{"formula": "TiCoNiSi6", "sg": "P3m1", "case": "Cu substituting for Co, 1 in 4", "xc": "PBE", "unit cell dimension a [angstrom]": 3.712, "cell length c [angstrom]": 10.84, "average distance from the dopant site to its 8 nearest neighbors [angstrom]": 2.384, "relative change in volume per atom [%]": 0.853}
{"formula": "rhombohedral magnesium zinc oxide MgZn4O5", "sg": "R3m", "case": "substitutional N on the O site (site 4 of 5), 6.67% N doping", "xc": "r2SCAN", "net spin magnetic moment per cell [μB]": 1, "largest on-site spin moment [μB]": 0.485}